DFT results

compound, theory, remark, shortest distance to an Ti atom at the most stable adsorption site [angstrom], height above the topmost atom of the clean surface at the most stable adsorption site [angstrom], Bader charge at the lowest-energy site [e], "adatom local spin magnetic moment, magnitude, by Hirshfeld analysis at the energetically most favorable site [μ_B]"
single W adatom on a clean TiN(111) slab terminated by Ti, rev-vdW-DF2, the program warned about an electronic state, 2.49, 1.86, -0.90, 0.44